Simulation summary

r2SCAN+D3(BJ)-ATM gives the NbCu2(10-10) surface [P6/mmm] (11.0 Å film) a D(E) averaged from about 0.2 eV below to about 0.2 eV above E_F of 0.644 states/eV per atom.